Calculated properties

r2SCAN run on SnCdK2S4 (I-4, no. 82) finished: average ε∞ = 4.188, polarization-averaged long-wavelength refractive index = 2.046, ne − no = -0.091
PBEsol run on ZnHg2MgCd2S6 (Cm, no. 8) (remark: doubtful) finished: average ε∞ = 6.878, polarization-averaged long-wavelength refractive index = 2.623
r²SCAN+D4 run on CuLi4NBrCl (Imm2, no. 44), under biaxial strain of +1% in the (010) plane finished: average ε∞ = 3.998, polarization-averaged long-wavelength refractive index = 2.000
PBEsol run on GaAl3P2As2 (Amm2, no. 38), uniaxial strain ε = +0.8% along [100] (remark: doubtful) finished: average ε∞ = 9.641, polarization-averaged long-wavelength refractive index = 3.105
PBEsol run on Al4ScSb4P (I-4, no. 82) finished: average ε∞ = 11.81, polarization-averaged long-wavelength refractive index = 3.437
r²SCAN+D3(BJ)-ATM run on NaRbBi2Se4 (C2), on the lattice of NaRbBi2S4 (remark: doubtful) finished: average ε∞ = 8.083, polarization-averaged long-wavelength refractive index = 2.843
r²SCAN+D4 run on Cd3MgS3Se (P3m1, no. 156), under biaxial strain of -1.2% in the (0001) plane finished: average ε∞ = 5.147, polarization-averaged long-wavelength refractive index = 2.269
PBEsol run on Ga6P3As2Sb (Pmm2, no. 25) (remark: doubtful) finished: average ε∞ = 13.09, κl,avg (300 K) = 21.02 W/m-K, lattice thermal conductivity (κxx + κyy + κzz)/3 at 300 K with one isotope per element = 21.49 W/m-K, polarization-averaged long-wavelength refractive index = 3.618
PBEsol run on MgCs2Cl4 (I4/mmm, no. 139) finished: average ε∞ = 2.793, polarization-averaged long-wavelength refractive index = 1.671, ne − no = -0.018
PBEsol run on Cs2Rb2NaAg3S4 (Fmm2) (remark: doubtful) finished: average ε∞ = 5.370, polarization-averaged long-wavelength refractive index = 2.317
PBEsol run on In4TlIBr4 (Imm2, no. 44) (remark: doubtful) finished: average ε∞ = 7.281, polarization-averaged long-wavelength refractive index = 2.698
PBEsol run on HgCd2Mg2Te5 (Imm2, no. 44), under biaxial strain of -0.8% in the (100) plane (remark: doubtful) finished: average ε∞ = 8.098, polarization-averaged long-wavelength refractive index = 2.846
PBEsol run on Ca2Cs2AsSb (P4mm, no. 99) finished: average ε∞ = 6.377, polarization-averaged long-wavelength refractive index = 2.525, ne − no = -0.072
r2SCAN run on Pt2RbSe3 (R-3m, no. 166) (remark: doubtful) finished: average ε∞ = 8.460, polarization-averaged long-wavelength refractive index = 2.909
r²SCAN+D3(BJ)-ATM run on Al3GaIn2P6 (P31m, no. 157) finished: average ε∞ = 8.251, polarization-averaged long-wavelength refractive index = 2.873
PBEsol+U run on Zn4SiGeO8 (F-43m) finished: average ε∞ = 3.993, polarization-averaged long-wavelength refractive index = 1.998, ne − no = 0.000
GAM run on LuNaSb2O6 (R3, no. 146) finished: average ε∞ = 4.296, polarization-averaged long-wavelength refractive index = 2.073, ne − no = 0.002
r2SCAN run on GaAlIn2Se4 (P1, no. 1) finished: average ε∞ = 8.640, polarization-averaged long-wavelength refractive index = 2.939
LDA run on MoMgN2 (P6_3/mmc, no. 194), +6.75% [0001]/[11-20] shear strain finished: average ε∞ = 11.70, polarization-averaged long-wavelength refractive index = 3.420
LDA run on InAlO2 (I4mm, no. 107), uniaxial strain ε = +1% along [110] finished: average ε∞ = 4.827, polarization-averaged long-wavelength refractive index = 2.197
PBEsol run on MgLiH3 (R3c, no. 161) finished: average ε∞ = 4.156, polarization-averaged long-wavelength refractive index = 2.039, ne − no = 0.014
EV93 run on Ta2SrBa3O9 (P-3m1, no. 164), +2% (0001) biaxial strain, out-of-plane dimension fixed finished: average ε∞ = 4.179, polarization-averaged long-wavelength refractive index = 2.044, ne − no = -0.079
PBEsol+U run on LiAgMoO4 (I-4) finished: average ε∞ = 3.507, polarization-averaged long-wavelength refractive index = 1.873, ne − no = 0.122
r²SCAN+D3(BJ)-ATM run on TaBa2NaO5 (Immm, no. 71) finished: average ε∞ = 3.837, polarization-averaged long-wavelength refractive index = 1.959
r2SCAN run on PbGe3O8 (R-3, no. 148) (remark: doubtful) finished: average ε∞ = 6.197, polarization-averaged long-wavelength refractive index = 2.489
r²SCAN+D3(BJ)-ATM run on AgYSSe (Cmm2, no. 35), uniaxial strain ε = +1.5% along [010] (remark: doubtful) finished: average ε∞ = 7.537, polarization-averaged long-wavelength refractive index = 2.745
PBEsol run on Sr3WO6 (C2/m) finished: average ε∞ = 4.298, polarization-averaged long-wavelength refractive index = 2.073
HLE16 run on TaGaCaO5 (C2/c, no. 15) finished: average ε∞ = 3.804, polarization-averaged long-wavelength refractive index = 1.950
r2SCAN run on CdZn2Mg2S5 (Cm, no. 8) finished: average ε∞ = 4.702, polarization-averaged long-wavelength refractive index = 2.168
r2SCAN run on LuLaMgSiO6 (R3, no. 146) finished: average ε∞ = 4.064, polarization-averaged long-wavelength refractive index = 2.016, ne − no = -0.029
r2SCAN run on GaPOSeS2 (P1) finished: average ε∞ = 4.707, polarization-averaged long-wavelength refractive index = 2.170
r2SCAN run on cubic perovskite TiBaO3 finished: average ε∞ = 6.041, polarization-averaged long-wavelength refractive index = 2.458, ne − no = 0.000; vs lab value: refractive index = 2.4 (cubic perovskite, single crystal); TiBaO3 (P4mm): electronic permittivity = 5.76 (approximate, square of visible refractive index 2.4), size of the birefringence = 0.097 (single crystal, at 450 nm)